Simulation summary

Q: What does DD-PBE0 on r2SCAN geometries give for an extra rhodium atom in phosphosilicate glass with a 1:8 P-to-Si ratio (charge state +1, E_F at midgap, averaged over the lowest-energy site of each cell) (remark: not checked against measurements; the glass is a bond-switching model)?
A: The dissolution energy with respect to a free Rh atom is -2.49 eV.

Q: What does HSE06 ΔSCF give for a Si atom (bonded to 3 O at 1.62 to 1.65 Å and 1 Si at 2.33 Å; 1.5 Å from the defect's centre; 1.7 Å into the amorphous SiO2 from the interface) at an O vacancy (charge 0; 2.5 Å into the amorphous SiO2 from the interface) in a stack of SiO2 layer on the (111) surface of silicon (remark: atoms' shifts narrowly missed their lab check; one small model of the interface; the frozen core made Si's shifts 12% too large in test molecules)?
A: The Si 2p BE shift vs. the same atom without the defect is -0.64 eV.

Q: What does RPBE give for an isolated Ag adatom on Al(111) under 3% biaxial compressive strain (remark: the same calculation in r2SCAN+rVV10 missed its lab check on metal adatoms)?
A: The adsorption energy relative to the free atom (negative = bound) is -1.629 eV.

Q: What does PBEsol on r2SCAN geometries give for Pd dissolved interstitially in a-SiCN:H with 39% H (E_F − E_VBM = E_g/2) (remark: not checked against measurements; the glass is a bond-switching model)?
A: The preferred charge state is 0.00 e.

Q: What does HSE06 on r2SCAN geometries give for an O atom (bonded to 4 In; 2.47 Å from the defect) at interstitial H (charge -1; as H on metal; nearest metals In at 1.8 Å, In at 1.9 Å, In at 2.1 Å, Zn at 3.1 Å and In at 3.4 Å) in amorphous InZnO_x (In/Zn = 5/1) (remark: such values missed their lab check; a learned potential made the glass; the structure isn't a minimum in HSE06; usually not the lowest form at this charge)?
A: The NQCC C_Q for ¹⁷O is -2.37 MHz.

Task: estimate the HISS result for H_i near the a-La2O3/a-SiO2 interface (4.0 Å into amorphous La2O3 from interface 1, bonded to 1 La + 1 O at charge +1 and to 3 La at charge -1, E_F at the VBM of amorphous La2O3, vs H2 molecules) (remark: one site in one model; includes a wider rearrangement of the stack; not checked against measurements).
Answer: formation energy, charge state -1 3.83 eV

Q: What does rev-vdW-DF2 give for Rh(hfac)(CO)2 adsorbed on Rh(111) precovered with 10.2 Si per nm² (1.57 nm² cell, hfac: hexafluoroacetylacetonate) (remark: this method missed its lab check on clean surfaces; the surface itself rearranges)?
A: The adsorbate binding energy (negative = attractive) is -2.98 eV.

Q: What does ωB97M-V/SMD//B3LYP-D4 with no outer waters give for aqueous [Cu(C6H5O)(H2O)] (linear, singlet, ligand bound by 1 phenolic O; ligand, in any protonation state: phenolate)?
A: The highest occupied MO energy is -7.843 eV, the LUMO level (possibly a diffuse orbital) is 0.609 eV, the continuum-model energy of solvation is -95.3 kJ mol⁻¹ and the dipole magnitude is 10.89 D.